Simulation summary

r2SCAN with a full core hole gives an O atom (neighbours Ga at 1.86 Å (which has 5 O), Ga at 1.86 Å (3 O), Ga at 2.16 Å (5 O); 3.13 Å from the defect) at an O vacancy (charge 0; the missing O was bonded to 1 In and 2 Ga; nearest metals Ga at 1.4 Å, Ga at 1.5 Å, In at 2.3 Å, In at 3.3 Å and In at 3.7 Å) in amorphous InGaZnO4 (cooled at 270 K/ps) (1 eV broadening, energy scale calibrated to ZnO's measured peak) (remark: such values missed their lab check; a learned potential made the glass; includes a lasting rearrangement of the glass) an onset of the O K-edge absorption (where the cross-section reaches 0.25 Mb) of 531.95 eV, a centroid of the O K-edge absorption (over 528 to 548 eV) of 538.55 eV, a peak energy of the O K-edge absorption (1st of 2 peaks) of 534.5 eV and a peak energy of the O K-edge absorption (2nd of 2 peaks) of 539.7 eV.